{"formula": "m-HfO2 (-111) slab in vacuum (P21/c, 6 cation layers)", "case": "clean surfaces, 2 Gd substituting for Hf and 1 O vacancy per 44 Å² cell, dopants in the central layers", "xc": "r2SCAN+rVV10", "remark": "not checked against measurements", "mean effective coordination number (ECoN) of Gd": 6.45, "average nearest-neighbor bond length of Gd [Å]": 2.286, "mean net atomic charge of Gd from Bader analysis [e]": 2.11, "nearest-neighbor Gd–Gd distance [Å]": 3.58, "minimum Gd–oxygen vacancy separation [Å]": 1.88, "avg. bond-vector change (far from dopants) [Å]": 0.06}
{"formula": "a free-standing (100) film of 6 cation layers cut from polar orthorhombic (Pca21) ZrO2", "case": "polar axis c, 1×2 cell, bare, doped with 2 Gd for Zr and 1 O vacancy per 51 Å² cell, dopants in the middle layers", "xc": "r2SCAN+rVV10", "remark": "not checked against measurements; the doped film is only metastable", "mean effective coordination number (ECoN) of Gd": 6.05, "average nearest-neighbor bond length of Gd [Å]": 2.260, "mean net atomic charge of Gd from Bader analysis [e]": 2.08, "nearest-neighbor Gd–Gd distance [Å]": 3.70, "minimum Gd–oxygen vacancy separation [Å]": 2.07, "avg. bond-vector change (far from dopants) [Å]": 0.13}